First-principles data

[ωB97X-D3(BJ)] pre-reaction complex of the gas-phase insertion IrCl(CO)₃ + SiF₂ → Ir(SiClF₂)(CO)₃, singlet state: Ir–Cl distance (bond broken in the reaction) = 2.43 Å, MBO of the Ir–Cl bond that breaks in the reaction = 0.61, Ir-Si bond distance (bond that forms during the reaction) = 2.20 Å, Mayer bond order of the Ir–Si bond formed in the reaction = 1.21, Si-Cl bond distance (bond that forms during the reaction) = 4.19 Å, Mayer bond order of the Si–Cl bond formed in the reaction = 0.07